Computed values

According to DD-PBE0 on HSE06 geometries, Cr on the Si site (CrSi) in Si2N2O in Cmc21, No. 36 (charge -2, spin 2, about C1 symmetry, nucleus: Cr with 1 O at 1.90 Å and 3 N at 1.97 to 2.10 Å, part of the defect and with the most spin) (remark: not checked against measurements; the sign means little, as η is near 1) has a nuclear quadrupole coupling e²qQ/h of ⁵³Cr of 16.6 MHz. According to DFT-HSE06, the Cr–Au complex (Cr(i)–Au(Si)) in c-Si (charge 0, spin 3/2, about C3v symmetry, nucleus: Cr with 9 Si at 2.51 to 2.75 Å and 1 Au at 2.61 Å, part of the defect and with the most spin) (remark: not checked against measurements; may be spin-contaminated; sensitive to the k-mesh) has a nuclear quadrupole coupling e²qQ/h of ⁵³Cr of 6.85 MHz and an asymmetry parameter η of 0.00.